DFT results

* N at the Σ7 (321)/[-111] symmetric tilt GB in bcc Mo, one solute atom per 0.93 nm²: RPBE (remark: only its sign in r2SCAN was checked against measurements) solute-induced change in the work of separation per solute atom in the Rice-Wang model, lowest-energy site on either fracture surface (negative = embrittling) -0.73 eV
* Cl substituting for Cu at the Σ5 (310)[001] symmetric tilt grain boundary in θ-CuAl2, one solute atom per 0.91 nm²: RPBE (remark: not checked against measurements) solute-induced change in the work of separation per solute atom in the Rice-Wang model, lowest-energy site on either fracture surface (negative = embrittling) -3.12 eV
* N impurity at the (11-23) symmetric tilt boundary with [1-100] tilt axis in hexagonal close-packed Ru, one solute atom per 0.83 nm²: RPBE (remark: only its sign in r2SCAN was checked against measurements) solute-induced change in the work of separation per solute atom in the Rice-Wang model, lowest-energy site on either fracture surface (negative = embrittling) -1.44 eV
* Co at the coincidence interface of Ru(0001) with Ti-terminated TiN(111), one solute atom per 1.01 nm², matched at 16:13 surface cells, rotated by 13.9°, TiN strained by 0.3% and 0.3%: RPBE (remark: the same calculation in r2SCAN missed its lab check; an idealized interface, with no sites tried inside the TiN; the conductor would break within itself first) solute-induced change in the work of separation per solute atom in the Rice-Wang model, solute on the TiN side after fracture (negative = embrittling) 0.45 eV
* Cl segregant at the Ta-terminated Mo(110)/WC-type TaN(0001) coincidence interface, one solute atom per 1.05 nm², matched at 15:14 surface cells, rotated by 0.4°, TaN strained by 1.4% and -0.7%: DFT (PBEsol) (remark: the same calculation in r2SCAN missed its lab check; an idealized interface, with no sites tried inside the TaN) change in Griffith work of interfacial separation per solute atom (Rice-Wang, negative if embrittling), solute on the molybdenum fracture surface -5.33 eV
* Cl at the Σ7 (321)[-111] symmetric tilt grain boundary in fcc Cu, one solute atom per 0.96 nm²: DFT (r2SCAN) (remark: only its sign was checked against measurements) solute-induced change in the work of separation per solute atom in the Rice-Wang model, lowest-energy site on either fracture surface (negative = embrittling) -3.05 eV, segregation-induced change in ideal work of fracture per unit area, solute at its most stable site on either fracture surface -0.51 J m⁻²
* Zr segregant at the N-terminated Cu(111)/TiN(111) coincidence interface, one solute atom per 0.66 nm², matched at 4:3 surface cells, rotated by 30°, TiN strained by -2.4% and -2.4%: RPBE (remark: the same calculation in r2SCAN missed its lab check; an idealized interface, with no sites tried inside the TiN; the two sides sheared, so it depends on the coverage) solute-induced change in the work of separation per solute atom in the Rice-Wang model, solute on the TiN side after fracture (negative = embrittling) -0.97 eV
* interfacial O in a coherent heterostructure of Cu(111) and two h-BN layers, one solute atom per 0.66 nm², matched at 1:1 surface cells, rotated by 0°, BN strained by 0.7% and 0.7%: RPBE+D4 (remark: the same calculation in r2SCAN missed its lab check; an idealized interface, with no sites tried inside the BN) change in Griffith work of interfacial separation per solute atom (Rice-Wang, negative if embrittling), solute on the copper fracture surface 0.15 eV
* Nb at the coincidence interface of Mo(110) with Ru(0001), one solute atom per 1.05 nm², matched at 15:16 surface cells, rotated by 24.7°, Ru strained by 3% and 0.9%: RPBE (remark: the same calculation in r2SCAN missed its lab check; an idealized interface, with no sites tried inside the Ru) change in Griffith work of interfacial separation per solute atom (Rice-Wang, negative if embrittling), solute on the ruthenium fracture surface 0.60 eV
* Si substituting for Sc at the coincidence interface of Al3Sc(111) with N-terminated TiN(111), one solute atom per 0.87 nm², matched at 1:4 surface cells, rotated by 0°, TiN strained by -3.4% and -3.4%: DFT (PBEsol) (remark: the same calculation in r2SCAN missed its lab check; an idealized interface, with no sites tried inside the TiN; the conductor would break within itself first) solute-induced change in the work of separation per solute atom in the Rice-Wang model, solute on the Al3Sc side after fracture (negative = embrittling) -0.14 eV
* P_Si at the (103)[010] symmetric tilt grain boundary in C11b MoSi2, one solute atom per 0.99 nm²: RPBE (remark: not checked against measurements) solute-induced change in the work of separation per solute atom in the Rice-Wang model, lowest-energy site on either fracture surface (negative = embrittling) -0.87 eV
* interstitial boron at the (103)/[010] symmetric tilt boundary in WSi2 (C11b structure), one solute atom per 1.00 nm²: DFT (r2SCAN) (remark: not checked against measurements) solute-induced change in the work of separation per solute atom in the Rice-Wang model, lowest-energy site on either fracture surface (negative = embrittling) -1.74 eV, segregation-induced change in ideal work of fracture per unit area, solute at its most stable site on either fracture surface -0.28 J m⁻², ΔE_seg,surf vs interstitial site in bulk WSi2, most stable site on either fracture surface, negative if bound -3.58 eV
* interstitial H at the Σ5 (310)[001] symmetric tilt grain boundary in CsCl-type IrAl, one solute atom per 0.85 nm²: DFT (PBEsol) (remark: not checked against measurements) effect of solute on work of separation, per solute atom, Rice-Wang (positive = cohesion-enhancing, negative = embrittling), without solute rearrangement to other surface sites -0.69 eV
* S substituting for Ti at the coincidence interface of C54 TiSi2(001) with Si-terminated 3C-SiC(111), one solute atom per 0.59 nm², matched at 3:7 surface cells, rotated by 10.7°, SiC strained by 1.6% and 1%, with a the shortest axis and c the longest: DFT (PBEsol) (remark: the same calculation in r2SCAN missed its lab check; an idealized interface, with no sites tried inside the SiC) solute-induced change in the work of separation per solute atom in the Rice-Wang model, solute on the TiSi2 side after fracture (negative = embrittling) -1.46 eV
* S substituting for Co at the coincidence interface of Si-terminated CoSi2(111) with N-terminated WC-type TaN(0001), one solute atom per 0.86 nm², matched at 7:12 surface cells, rotated by 10.9°, TaN strained by -2.2% and -2.2%: RPBE (remark: the same calculation in r2SCAN missed its lab check; an idealized interface, with no sites tried inside the TaN; a lower structure may exist; the clean interface may be only metastable; the conductor would break within itself first; the fracture surfaces are metastable) solute-induced change in the work of separation per solute atom in the Rice-Wang model, solute on the CoSi2 side after fracture (negative = embrittling) -1.20 eV
* W atom at the Mo/Ta coincidence interface with Mo(110) ∥ bcc Ta(110), one solute atom per 0.63 nm², matched at 9:8 surface cells, rotated by 19.5°, Ta strained by 1.1% and 1.1%: RPBE (remark: the same calculation in r2SCAN missed its lab check; an idealized interface, with no sites tried inside the Ta; an atom of the conductor has entered the other material) change in Griffith work of interfacial separation per solute atom (Rice-Wang, negative if embrittling), solute on the molybdenum fracture surface 0.00 eV
* Ru at the fcc Rh Σ5 (310)[001] symmetric tilt GB, one solute atom per 0.91 nm²: RPBE (remark: only its sign in r2SCAN was checked against measurements) solute-induced change in the work of separation per solute atom in the Rice-Wang model, lowest-energy site on either fracture surface (negative = embrittling) 0.00 eV
* Si at the coincidence interface of Ru(0001) with Si-terminated 3C-SiC(111), one solute atom per 0.76 nm², matched at 4:3 surface cells, rotated by 30°, SiC strained by 1.4% and 1.4%: DFT (r2SCAN) (remark: this method missed its lab check; an idealized interface, with no sites tried inside the SiC) change in Griffith work of interfacial separation per solute atom (Rice-Wang, negative if embrittling), solute on the ruthenium fracture surface -0.61 eV, change in work of separation per unit area (solute on the Ru fracture surface) -0.13 J m⁻²
* H at the fcc Ir Σ5 (210)[001] symmetric tilt GB, one solute atom per 0.83 nm²: DFT (PBEsol) (remark: only its sign in r2SCAN was checked against measurements; the fracture surfaces are metastable) solute-induced change in the work of separation per solute atom in the Rice-Wang model, lowest-energy site on either fracture surface (negative = embrittling) -0.82 eV
* Mg at the coincidence interface of Cu(111) with O-terminated α-quartz SiO2(0001), one solute atom per 0.66 nm², matched at 4:1 surface cells, rotated by 0°, SiO2 strained by 2.8% and 2.8%: RPBE (remark: the same calculation in r2SCAN missed its lab check; an idealized interface, with no sites tried inside the SiO2; the conductor would break within itself first; the bare oxygen-rich face may have a lower form) change in Griffith work of interfacial separation per solute atom (Rice-Wang, negative if embrittling), solute on the copper fracture surface 2.04 eV
* H segregant at the Ti-terminated Rh(111)/TiN(111) coincidence interface, one solute atom per 1.00 nm², matched at 16:13 surface cells, rotated by 13.9°, TiN strained by -0.4% and -0.4%: DFT (r2SCAN) (remark: this method missed its lab check; an idealized interface, with no sites tried inside the TiN; the conductor would break within itself first) solute-induced change in the work of separation per solute atom in the Rice-Wang model, solute on the TiN side after fracture (negative = embrittling) -1.30 eV, ΔW_sep/A, solute on the TiN fracture surface -0.21 J m⁻²
* Si-site Al at the commensurate tetragonal WSi2(110)/TiN(111) heterointerface, Ti-terminated on the TiN side, one solute atom per 0.71 nm², matched at 4:9 surface cells, rotated by 0.2°, TiN strained by 1.2% and 0.4%: DFT (PBEsol) (remark: the same calculation in r2SCAN missed its lab check; an idealized interface, with no sites tried inside the TiN; the conductor would break within itself first) solute-induced change in the work of separation per solute atom in the Rice-Wang model, solute on the WSi2 side after fracture (negative = embrittling) -0.24 eV
* hydrogen at the coincidence-lattice interface of molybdenum (110) with the aluminum-terminated (0001) face of α-phase Al2O3, one solute atom per 0.77 nm², matched at 11:4 surface cells, rotated by 7.1°, Al2O3 strained by 2.4% and -3.9%: RPBE (remark: the same calculation in r2SCAN missed its lab check; an idealized interface, with no sites tried inside the Al2O3; the cell's two interfaces act on each other across the thin layer) change in Griffith work of interfacial separation per solute atom (Rice-Wang, negative if embrittling), solute on the molybdenum fracture surface -0.25 eV
* Mn substituting for Sc at the Σ5 (310)[001] symmetric tilt grain boundary in L12 Al3Sc, one solute atom per 1.06 nm²: DFT (r2SCAN) (remark: not checked against measurements) solute-induced change in the work of separation per solute atom in the Rice-Wang model, lowest-energy site on either fracture surface (negative = embrittling) -0.25 eV, segregation-induced change in ideal work of fracture per unit area, solute at its most stable site on either fracture surface -0.04 J m⁻², E(solute at its most stable site on either fracture surface) − E(solute substituted in bulk Al3Sc) -0.65 eV
* O at the Mo(110)/TiN(111) coincidence interface with N-terminated TiN, one solute atom per 0.98 nm², matched at 14:13 surface cells, rotated by 0.8°, TiN strained by 0.2% and -2.7%: DFT (r2SCAN) (remark: this method missed its lab check; an idealized interface, with no sites tried inside the TiN; the fracture surfaces are metastable) solute-induced change in the work of separation per solute atom in the Rice-Wang model, solute on the TiN side after fracture (negative = embrittling) 1.75 eV, ΔW_sep/A, solute on the TiN fracture surface 0.29 J m⁻²
* interfacial Zn in the Rh(111)/Si3N4(0001) coincidence interface (beta polymorph of Si3N4), one solute atom per 1.56 nm², matched at 25:3 surface cells, rotated by 30°, Si3N4 strained by 2% and 2%: RPBE (remark: the same calculation in r2SCAN missed its lab check; an idealized interface, with no sites tried inside the Si3N4) change in Griffith work of interfacial separation per solute atom (Rice-Wang, negative if embrittling), solute on the rhodium fracture surface 0.02 eV
* RuAl (CsCl prototype), Σ3 (112)[1-10] symmetric tilt GB, C interstitial, one solute atom per 0.87 nm²: RPBE (remark: not checked against measurements) solute-induced change in the work of separation per solute atom in the Rice-Wang model, lowest-energy site on either fracture surface (negative = embrittling) -0.37 eV
* Ag substituting for Si at the (110) twin boundary in MnP-type NiSi, one solute atom per 0.68 nm²: DFT (r2SCAN) (remark: not checked against measurements; the fracture surfaces are metastable) solute-induced change in the work of separation per solute atom in the Rice-Wang model, lowest-energy site on either fracture surface (negative = embrittling) -0.85 eV, segregation-induced change in ideal work of fracture per unit area, solute at its most stable site on either fracture surface -0.20 J m⁻², E(solute at its most stable site on either fracture surface) − E(solute substituted in bulk NiSi) -1.37 eV
* Cl substituting for Si at the coincidence interface of Si-terminated CoSi2(111) with Ti(0001), one solute atom per 0.86 nm², matched at 7:12 surface cells, rotated by 10.9°, Ti strained by -2.2% and -2.2%: RPBE (remark: the same calculation in r2SCAN missed its lab check; an idealized interface, with no sites tried inside the Ti; the partner has distorted; the fracture surfaces are metastable; the interface was relaxed in a higher electronic state; the conductor would break within itself first) solute-induced change in the work of separation per solute atom in the Rice-Wang model, solute on the CoSi2 side after fracture (negative = embrittling) -1.38 eV
* S_Sc substitutional defect at the coincidence interface between Al3Sc(111) and O-terminated SiO2(0001) (α-quartz), one solute atom per 0.87 nm², matched at 3:4 surface cells, rotated by 30°, SiO2 strained by 1.7% and 1.7%: DFT (r2SCAN) (remark: this method missed its lab check; an idealized interface, with no sites tried inside the SiO2; the partner has distorted; a lower structure may exist; the conductor would break within itself first; the fracture surfaces are metastable; the bare oxygen-rich face may have a lower form) solute-induced change in the work of separation per solute atom in the Rice-Wang model, solute on the Al3Sc side after fracture (negative = embrittling) -0.27 eV, ΔW_sep/A, solute on the Al3Sc fracture surface -0.05 J m⁻²
* Hf at the coincidence-site-lattice interface Cu(111)/bcc Ta(110), one solute atom per 0.78 nm², matched at 14:10 surface cells, rotated by 10.2°, Ta strained by 3.1% and -2.7%: DFT (PBEsol) (remark: the same calculation in r2SCAN missed its lab check; an idealized interface, with no sites tried inside the Ta; the conductor would break within itself first) change in Griffith work of interfacial separation per solute atom (Rice-Wang, negative if embrittling), solute on the copper fracture surface 0.20 eV
* S substituting for Ti at the metastable form of the coincidence interface of C54 TiSi2(001) with N-terminated TiN(111), one solute atom per 1.38 nm², matched at 7:19 surface cells, rotated by 4.2°, TiN strained by -3.1% and -3.6%, with a the shortest axis and c the longest: RPBE (remark: the same calculation in r2SCAN missed its lab check; an idealized interface, with no sites tried inside the TiN; the clean interface may be only metastable; the fracture surfaces are metastable; the conductor would break within itself first) solute-induced change in the work of separation per solute atom in the Rice-Wang model, solute on the TiSi2 side after fracture (negative = embrittling) -4.95 eV